trigonal ordered ZnS0.875Se0.125 [P3m1, #156], P = 15 GPa by HSE06@PBE => calculated bandgap energy 3.40 eV
ZrSe2, atomically thin sheet by HSEsol => ionization potential (IP) 6.05 eV
monoclinic RuFeTe4 [P2/m, #10], uniaxially strained by -1% along [010] by DFT (PBEsol) => volume 21.4 Å³ per atom
rhombohedral ordered GaSe0.5S0.5 [R3m, #160], [1-100], [0001] shear strain component = +3.38% by PBE0@PBE => calculated direct band gap 2.500 eV
trigonal ordered Sn0.25Si0.25Ge0.5 [P3m1, #156] by r2SCAN meta-GGA (remark: doubtful: it includes the strain energy of another functional's geometry) => enthalpy of formation 0.10 eV/atom
monoclinic ordered Sn0.5Si0.5O2 [P21, #4], +1.5% strain along the [001] axis, no transverse cell relaxation by DFT (PBE) => electron effective mass m* 0.63 m_e
NbMoS4, atomically thin sheet by DFT (PBEsol) => work function 6.03 eV
monoclinic Zr5TiN6 [C2/m, #12], uniaxially strained by +4.5% along [001] by DFT-LDA => electronic density of states near the Fermi level (within about 0.4 eV) 0.349 states/eV per atom, strain-induced change in total energy 25.55 meV/atom, uniaxial tensile stress (negative in compression) 16.20 GPa
tetragonal ZnI2 [P42/nmc, #137] by r2SCAN+D3(BJ) => calculated density 4.893 g/cm³, average nearest-neighbor distance 2.622 Å, a 4.152 Å, length of lattice vector c 12.57 Å, average distance from the Zn site to its 4 nearest neighbors 2.622 Å [measured: a = 4.338, c = 11.788 Å (HgI2 type (C13), tetragonal, 298 K); ZnI2 (hexagonal): density = 4.74 g/cm³]
orthorhombic CaSbBr [Fmmm, #69] by DFT-LDA => volume 27.3 Å³ per atom
Pt4GeV [P-6m2], +2.4% biaxial strain in the (0001) plane by MACE-MPA-0 (machine-learned potential) => volume 15.8 Å³ per atom
Na3PO4 [I-42m] by DFT-LDA (remark: doubtful) => harmonic mean of the directional hole effective masses 6.668 m_e